Simulation summary

According to r²SCAN, Mg3BeSeTe3 (space group Pmm2) has a computed E_g^dir of 2.650 eV.

According to PBEsol+D3, MgHgZn2Te4 (space group P-4m2) has a C13 of 48.97 GPa, a C33 of 67.50 GPa, a C44 of 16.87 GPa, a Poisson's ratio (Hill) of 0.379, a longitudinal sound velocity v_l (polycrystalline) of 3.515 km/s and an isotropic aggregate V_S of 1.551 km/s.

According to PBEsol+DMFT, ZnRh2In (space group Fm-3m) (on the lattice of FeRh2In) has a computed electronic band gap of 0.00 eV.

At the HSE06 level, TaMnIrAl (space group F-43m) (-0.75% uniaxial strain along [111]) shows a computed E_g^dir of 1.427 eV, an E_strained − E_unstrained of 1.053 meV/atom and an axial stress under uniaxial loading (tensile positive) of -3.249 GPa.

According to HSE06, LaAuSe2 (space group Pnnm) (-4.5% biaxial strain in the (010) plane) has a lowest optical phonon frequency at Γ (imaginary shown as negative) of 17.05 1/cm.

According to r²SCAN, Ta3Ir5 (space group No. 38) (remark: without LO-TO splitting) has a highest-frequency Γ mode without LO–TO splitting of 212 1/cm.

At the PBE0+SOC level, GaInAsSb (space group No. 156) shows a V/N of 28.7 Å^3/atom.

At the r²SCAN level, Y3Al (space group Pm-3m) shows an intrinsic resistivity at 300 K of 63.3 μΩ cm.

At the LDA level, Al5As2P3 (space group No. 160) (+1.5% biaxial strain in the (0001) plane) shows a computed electronic band gap of 1.24 eV.

According to PET-MAD-S 1.6 (machine-learned potential), AlZrZn2 (space group No. 123) (remark: doubtful: it relaxed to a cell whose proportions differ from the given one's by over 8%) has a bulk elastic modulus of 100 GPa.

At the LDA level, CsBrCl2 (space group No. 166) shows a computed E_g^dir of 2.557 eV.

At the r²SCAN level, Ag2CdSiSe3Te (space group No. 8) (+1.5% biaxial strain in the (100) plane) shows a lowest optical phonon frequency at Γ (imaginary shown as negative) of 27.64 1/cm.

According to PET-OMat-S (machine-learned potential), Y6AlGaN2 (space group No. 225) (+6.75% shear strain between [110] and [001]) has an E_strained − E_unstrained of 19.54 meV/atom and a tangential stress of 4.285 GPa.

At the MACE-MPA-0 (machine-learned potential) level, Hf2FeZn3 (space group No. 166) shows a C44 of 71.93 GPa, a frequency of the highest optical mode at Γ in the computed cell of 282.0 1/cm, a Poisson's ratio (Hill) of 0.292, a longitudinal sound velocity v_l (polycrystalline) of 4.168 km/s, an isotropic aggregate V_S of 2.257 km/s and a Debye temperature from elastic constants of 299.8 K.

According to LDA, LaCd2SnGe (space group No. 107) (on the lattice of LaAg2SnGe) has a D(E) averaged from about 0.2 eV below to about 0.2 eV above E_F of 0.355 states/eV per atom.

At the HSE06 level, Ti2MoWGe4Si4 (space group No. 21) shows a computed electronic band gap of 0.00 eV.